Calculated properties

Y3SiTe2 [Immm] | r2SCAN+rVV10 | formation energy: -1.44 eV/atom
Ce5V2O12 [P1] | r2SCAN+U | formation energy: -3.48 eV/atom
Sr3Al2O5Cl2 [P212121] | r2SCAN | formation energy: -3.21 eV/atom
AuAlSe2 [I-42m] | r2SCAN+rVV10 | formation energy: -0.55 eV/atom
RbMnPaS3 [Cmcm] | r2SCAN+rVV10 | formation energy: -1.57 eV/atom
Na2LiNpS4 [P2/m] | r2SCAN | formation energy: -1.52 eV/atom
CsNaZrCl6 [P-31c] | r2SCAN+rVV10 | formation energy: -2.24 eV/atom
K2YHfS4 [P2/m] | r2SCAN | formation energy: -1.91 eV/atom
Hf4In2CP [P-3m1] | r2SCAN | formation energy: -0.80 eV/atom
BaIrAgGe [P4/nmm] | r2SCAN | formation energy: -0.48 eV/atom
YMg6Al [Amm2] | r2SCAN | formation energy: -0.03 eV/atom
Y6GaAl5 [Cmmm] | r2SCAN | formation energy: -0.47 eV/atom
Rb3LuSi2O7 [P63/mmc] | r2SCAN | formation energy: -2.90 eV/atom
LiAlSnO4 [Imma] | r2SCAN | formation energy: -2.44 eV/atom
Hg2AsF6 [C2/m] | r2SCAN+rVV10 | formation energy: -1.92 eV/atom
Sc2CuAgSn2 [P3m1] | r2SCAN | formation energy: -0.53 eV/atom
Rb2KSnBr5 [Cmc21] | r2SCAN+rVV10 | formation energy: -1.57 eV/atom
LaY3Ru [P-1] | r2SCAN | formation energy: -0.18 eV/atom
CsBr2F [P4/mmm] | r2SCAN+rVV10 | formation energy: -1.51 eV/atom
BaAg6Au6 [Immm] | r2SCAN | formation energy: -0.22 eV/atom
Mg11In9Ga4 [Cmmm] | r2SCAN | formation energy: -0.11 eV/atom
Sc4Ir5Ga [P4/mmm] | r2SCAN | formation energy: -0.99 eV/atom
RhP3O9 [Cc] | r2SCAN | formation energy: -1.99 eV/atom
Dy2GeAt2 [R-3m] | r2SCAN+rVV10 | formation energy: -1.28 eV/atom